| crystal | symmetry | system | method | remark | result |
|---|---|---|---|---|---|
| CaWMnP2 | I-4m2 | +1% uniaxial strain along [100] | DFT (PBEsol) | - | c 10.47 angstrom; density 7.004 g/cc; average distance from each atom to its closest neighbor 2.505 angstrom; shortest W–neighbor distance in the first coordination shell 2.368 angstrom; d_max from W to its first coordination shell 2.374 angstrom; mean transverse strain ε_trans -0.425 % |
| PdAuAl2 | P-3m1 | - | r2SCAN meta-GGA | doubtful: two programs disagree under PBEsol | c 5.484 angstrom |
| Sb2Te3 | R-3c | +2% uniaxial strain along [1-100] | r2SCAN meta-GGA | doubtful | c 21.45 angstrom; average distance from each atom to its closest neighbor 2.938 angstrom; d_max from Sb to its first coordination shell 3.313 angstrom; mean transverse strain ε_trans -0.535 % |
| CO2 | R-3m | at 1.5 GPa | HSE06+D3 | doubtful: two programs disagree under rVV10 | c 5.246 angstrom; relative change in volume ΔV/V0 -13.51 % |
| YbNi2As2 | I4/mmm | +1% biaxial strain in the (100) plane | r2SCAN meta-GGA | doubtful | c 10.00 angstrom |
| Ge4Si3C | R3m | -3% biaxial strain in the (11-20) plane | r2SCAN meta-GGA | - | c 35.85 angstrom; density 4.418 g/cc; average distance from each atom to its closest neighbor 2.175 angstrom; shortest Ge–neighbor distance in the first coordination shell 2.167 angstrom; d_max from Ge to its first coordination shell 2.388 angstrom; strain perpendicular to the (11-20) plane 1.758 % |
| AgMnTe2 | R3m | - | DFT (PBEsol) | not the ground state; doubtful | c 21.46 angstrom |
| MnCoCdSi | P4mm | +3.6% biaxial strain in the (100) plane | DFT (PBEsol) | - | c 7.111 angstrom; density 7.751 g/cc; average distance from each atom to its closest neighbor 2.456 angstrom; shortest Co–neighbor distance in the first coordination shell 2.311 angstrom; d_max from Co to its first coordination shell 2.311 angstrom; strain perpendicular to the (100) plane -1.797 % |